- B-Ta2O5 [C2/c], Pb on Ta's site: r2SCAN Bader charge on Pb for defect charge state q = +1 2.27 e, Bader charge on Pb for defect charge state q = -1 2.30 e, Bader charge on Pb for defect charge state q = -3 1.51 e
- 3C-carborundum [F4̄3m], Pb dopant on a Si site (Pb_Si): r2SCAN Bader charge on Pb for defect charge state q = 0 1.17 e